Computed values

Compound; Space group; System; Theory; Remark; Result
beta-silicon nitride; -; carbon-on-silicon substitution adjacent to a titanium-on-silicon substitution (CSi–TiSi), charge +1, C1 symmetry, local vibrational mode: the 2nd highest of 2; HSE06 at r2SCAN's lattice; -; harmonic wavenumber 1301 cm-1
clean AlN(10-10); -; gain peak (mostly the scissor of NH2 bonded to Al and N) in the infrared difference spectrum (after less before, reacting groups only, field normal to the surface, 20 cm-1 line width) of the step N2H4(g) → N2H3* + H* (at two bonded surface atoms (bare Al and bare N)), 1.2 nm² cell; r2SCAN+rVV10; the product may have lower forms; harmonic wavenumber 1631 cm-1
amorphous SiO₂ with 4.1 OH/nm²; -; "band of the umbrella of CH3 bonded to C (mixed with the wag of CH2 bonded to C and N; 3 modes per cell) at the reacting site after the step O-H* + Hf(NEtMe)4 → O-Hf(NEtMe)3* + HNEtMe, 1.5 nm² surface cell"; rev-vdW-DF2; "such values missed their lab check in r2SCAN+rVV10; one small patch, and a learned potential made the glass; the product may have lower forms"; harmonic wavenumber (intensity-weighted mean) 1362 cm-1
monoclinic zirconium dioxide; -; silicon-on-zirconium substitution adjacent to a hydrogen interstitial (Si(Zr)–Hᵢ), charge -1, C1 symmetry, local vibrational mode: the 5th highest of 6, a bend or wag of H across its bond to Si; r2SCAN; -; "harmonic wavenumber 904 cm-1; harmonic wavenumber (³⁰Si in place of ²⁸Si at the defect's Si) 902 cm-1"
clean Si(111)-2×2 with adatoms; -; band of the scissor of BH2 bonded to Si (one mode per cell) at the reacting site after the step BH3(g) → BH2* + H* (at an adatom and the nearest rest atom (bare Si and bare Si)), 1.5 nm² surface cell; rev-vdW-DF2; the product may have lower forms; harmonic wavenumber 1096 cm-1
cubic magnesia; Fm3̄m; boron-on-magnesium substitution adjacent to a hydrogen interstitial (B(Mg)–Hᵢ), charge 0, C3v symmetry, local vibrational mode: the 3rd highest of 4; HSE06 at r2SCAN's lattice; its lab check passed, but had no case like this; harmonic wavenumber 888 cm-1
B4 zinc(II) oxide; -; oxygen self-interstitial (Oᵢ), charge 0, C1 but nearly Cs symmetry, local vibrational mode: the highest of 4, mainly a stretch of O-O; PBEsol at r2SCAN's lattice; its lab check passed, but had no case like this; harmonic wavenumber 925 cm-1
hydroxylated α-Al₂O₃(0001) with a bridging OH density of 15.3 nm⁻²; -; "band of the O-H stretch of hydrogen-bonded OH bonded to two Al (the higher in wavenumber of 2 such; 2 modes per cell) at the reacting site after the step O-H* + O-MoF5* → (O)2MoF4* + HF (earlier: MoF6 binds at O-H and loses F as HF), 1.4 nm² surface cell"; PBEsol; "such values missed their lab check in r2SCAN+rVV10; the product may have lower forms"; harmonic wavenumber (intensity-weighted mean) 3458 cm-1
monoclinic HfO2; P21/c; Si on Hf's site next to Sr on Hf's site, charge -2, C1 symmetry, local vibrational mode: the 3rd highest of 3; r2SCAN; "its lab check passed, but had no case like this; may lie within the host's longitudinal optical band"; "harmonic wavenumber 839 cm-1; harmonic wavenumber (³⁰Si in place of ²⁸Si at the defect's Si) 832 cm-1"
fully passivated Ge(100)-2×1 with one OH on each dimer atom along one side of the row and one H on each along the other; -; band of the bend of OH bonded to Ge (4 modes per cell), 1.3 nm² surface cell; r2SCAN+rVV10; -; "harmonic wavenumber (intensity-weighted mean) 953 cm-1; harmonic wavenumber with D in place of H 706 cm-1"
monoclinic IGZO; P2/m; nitrogen-on-oxygen substitution adjacent to a nitrogen-on-oxygen substitution (NO–NO), Ga and Zn ordered in rows, charge -1, C1 symmetry, local vibrational mode: the highest of 2; HSE06 at r2SCAN's lattice; its lab check passed, but had no case like this; harmonic wavenumber 774 cm-1
zinc-blende GaAs; F-43m; N on As's site next to interstitial H, charge +1, C3v symmetry, local vibrational mode: the highest of 4, mainly a stretch of N-H; HSE06 at r2SCAN's lattice; -; harmonic wavenumber (64-site cell, one k-point) 3413 cm-1
gaseous LuH3⁺; -; doublet, rearranged, cation of: lutetium trihydride; ωB97X-D3(BJ); -; "harmonic wavenumber (mode 1 of 6 in ascending order) 375 cm-1; harmonic wavenumber (mode 2 of 6 in ascending order) 406 cm-1; harmonic wavenumber (mode 3 of 6 in ascending order) 683 cm-1; harmonic wavenumber (mode 4 of 6 in ascending order) 814 cm-1; harmonic wavenumber (mode 5 of 6 in ascending order) 1732 cm-1; harmonic wavenumber (mode 6 of 6 in ascending order) 4230 cm-1"
4H-silicon carbide; -; boron-on-silicon substitution adjacent to a hydrogen interstitial (B(Si)–Hᵢ), 4H polytype, charge 0, C3v symmetry, local vibrational mode: the highest of 3, mainly a stretch of C-H; HSE06 at r2SCAN's lattice; -; harmonic wavenumber (96-site cell, one k-point) 3148 cm-1
gaseous AsF2Br⁻; -; doublet, anion of: bromodifluoroarsine; ωB97X-D3(BJ); -; "harmonic wavenumber (mode 1 of 6 in ascending order) 65 cm-1; harmonic wavenumber (mode 2 of 6 in ascending order) 103 cm-1; harmonic wavenumber (mode 3 of 6 in ascending order) 144 cm-1; harmonic wavenumber (mode 4 of 6 in ascending order) 287 cm-1; harmonic wavenumber (mode 5 of 6 in ascending order) 507 cm-1; harmonic wavenumber (mode 6 of 6 in ascending order) 657 cm-1"
clean Cu(111); -; "gain peak (mostly the bend of CH bonded to two C; the higher in wavenumber of 2 such) in the infrared difference spectrum (after less before, reacting groups only, field normal to the surface, 20 cm-1 line width) of the step aniline → NHPh* + H* (aniline dissociates at a bond to H), 0.9 nm² surface cell"; r2SCAN+rVV10; "such values missed their lab check in r2SCAN+rVV10; the product may have lower forms"; harmonic wavenumber 1486 cm-1